Computed values

Formula, Symmetry, Theory, Remark, ΔE_f [eV per atom]
Ag2MoBr6, R-3, DFT-LDA, doubtful: it includes the strain energy of another functional's geometry, -0.6
CaNi2Sb2, I4/mmm, PET-OMat-S (machine-learned potential), -, -0.5
TaCoPtAl5, Pmm2, hybrid DFT (HSE06), -, -0.5
ZrNi7, P-6m2, GAM, -, -0.1
BaSrSn4, P2/m, DFT (r2SCAN), -, -0.6
CdAlNO, Pmc21, DFT (PBEsol), -, -1.3
Li2CaMgF6, R3, DFT (PBEsol), -, -3.4
Co2N, Pbcn, r2SCAN-L, -, 0.1
TaAs, Cmcm, r2SCAN+SOC, -, -0.5
MgAl2Nb6C3, Cc, MS-PBEl, doubtful: it includes the strain energy of another functional's geometry, -0.5
Ni5AgCu4Sb2, Cm, hybrid DFT (HSE06), -, 0.0
MnRh2Al4, R-3m, DFT-LDA, doubtful: it includes the strain energy of another functional's geometry, -0.7
CuNb2Se6, C2/m, r2SCAN+rVV10, -, -0.7
Al3AsS3, Cm, DFT (PBEsol), -, -0.9
Ga4STe5, C2/m, MACE-MPA-0 (machine-learned potential), -, -0.2
NaLi5Se6, R32, SevenNet-0 (machine-learned potential), -, -0.9
NbSi3C4, R3m, DFT (PBEsol), -, 0.0
TaAgGa2, P4/mmm, hybrid DFT (HSE06), -, -0.1
LaNa3Te3, R-3, vdW-DF-C09, doubtful: it includes the strain energy of another functional's geometry, -1.1
Nb3VAu2, P-1, DFT-LDA, doubtful: it includes the strain energy of another functional's geometry, -0.1
r-BS, R-3m, rev-vdW-DF2, -, -0.5
Pt4AgPdGe2, Cm, DFT (r2SCAN), doubtful: it includes the strain energy of another functional's geometry, -0.3
HfNi4Cd, F-43m, hybrid DFT (HSE06), -, -0.3
Nb2SB MAX phase, -, DFT (PBEsol), -, -1.0